Q: What does r²SCAN+rVV10 give for the BaIrIn2 (010) surface in Cmcm?
A: The surface energy is 0.82 J/m2.

Q: What does r²SCAN give for Ag2HfTe3 in C2/m?
A: The lattice thermal conductivity in r2SCAN at 300 K in the best direction is 1.02 W/(m K).

Q: What does phonons alone in PBEsol, with the spins held in order, at 300 K give for ErMnAl in Imma (remark: relaxed again to a volume 9% smaller than its try's)?
A: The phonon-limited mean free path of electrons at 300 K is 2.6 nm and the phonon-limited resistivity at 300 K is 60.15 μΩ cm.

Q: What does HSE give for ErBiO3 in R3c?
A: The energy of formation is -2.40 eV/atom.

Q: What does r²SCAN+rVV10 give for Li2Sr3Nb4O13 in I4/mmm?
A: The net moment is 0.00 μB/atom.

Q: What does r²SCAN give for Ca6Cr2N6H in R-3?
A: The calculated band gap is 0.20 eV.

Q: What does r²SCANh give for LiNb13O33 in C2/m?
A: The volume is 13.9 Å³/atom.

In experiments on Pd (fcc, Fm-3m), the mean surface energy is 2.1 J/m².
Q: What does GGA-PBEsol give for the (100) surface of Pd in Fm-3m?
A: The surface energy is 1.94 J/m2.

Task: estimate the perturbation theory for the dielectric response (r²SCAN) result for CsIn5S8 in C2/m.
Answer: electronic permittivity behind the polarons 6.37

Task: estimate the Boltzmann equation in r²SCAN, with Ga's mass set to 165 result for Cu3GaS4 in I-42m (temperature: 300, mass of: Ga, mass: 165.0) (remark: without scattering by electrons; metallic, and in good metals electrons carry most of the heat; the lattice part leaves out scattering by electrons, so may be too high).
Answer: lattice thermal conductivity along b at 300 K by the Boltzmann equation in r2SCAN, with one element's mass changed 16.75 W/(m K) and lattice thermal conductivity along c at 300 K by the Boltzmann equation in r2SCAN, with one element's mass changed 17.61 W/(m K)

Task: estimate the r²SCAN result for Sr3MoO6 in R-3.
Answer: energy of formation -2.85 eV/atom

Task: estimate the r²SCAN result for Sr3Zn2As4 in C2/m.
Answer: shear modulus 32 GPa and Young's modulus 80 GPa